Q: What does ωB97M-V//ωB97X-D3(BJ) give for the gas-phase dissociative electron attachment e⁻ + As(NH2) → As⁻ + NH2 (remark: not checked against measurements; a ground state's spin is unsure)?
A: The thermodynamic threshold (T = 0 K) is 1.85 eV.

Q: What does CCSD(T)//ωB97X-D3(BJ) give for the gas-phase dissociative electron attachment e⁻ + CFClI → CClI⁻ + F (remark: not checked against measurements)?
A: The thermodynamic threshold (T = 0 K) is 2.23 eV.